Simulation summary

## zircon-type ScPO₄, Sc-site Al
r2SCAN with HSE06 band edges results
remark: further charges may be stable
full width at half maximum of the emission band at 300 K for electron capture at charge +1: 0.77 eV

## ordered Sn₀.₅Ge₀.₅O₂ (No. 109), Sn-site Al
r2SCAN with HSE06 band edges results
remark: further charges may be stable
full width at half maximum of the emission band at 300 K for electron capture at charge 0: 0.66 eV

## Ca₂GeSiN₄ (No. 82), Ca vacancy defect, 2c (0, 0.5, 0.25)
r2SCAN with HSE06 band edges results
full width at half maximum of the emission band at 300 K for electron capture at charge -1: 0.57 eV

## ordered Mg₀.₅Zn₀.₅Se (No. 26), Mg vacancy defect
r2SCAN+rVV10 with HSE06 band edges results
full width at half maximum of the emission band at 300 K for electron capture at charge -1: 0.36 eV